Q: What does HSE06 hybrid DFT give for Sc2Mn3ZnCd3 in Cm?
A: The mean atomic volume is 16.5 A^3/atom.